Calculated properties

When cubic Ge5C3 (P-43m) is calculated with PBE, the heat of formation is 0.60 eV atom⁻¹.